formula & space group & system & theory & remark & ΔP$_{min}$, lowest principal value of the transition-state elastic dipole tensor less the orientational average of the ground-state one (P > 0 for expansion) [eV] & middle eigenvalue of ΔP = P$_{saddle}$ − ⟨P$_{ground}$ state⟩, with ⟨ ⟩ the average over orientations (positive for lattice expansion) [eV] & maximum eigenvalue of the elastic dipole difference P$_{saddle}$ − ⟨P$_{gs}$⟩, with ⟨ ⟩ the average over orientations (positive = expansive) [eV] \\
\hline
wurtzite BeO & P6$_3$mc & interstitial W ($\mathrm{W_{i}}$) diffusion, path: the lowest for long-range travel within one plane, charge +2 & DD-r2SCAN & a rival form or path lies close; the supercell may bias an open shell's anisotropy; not checked against measurements & -8.1 & 2.2 & 17.0 \\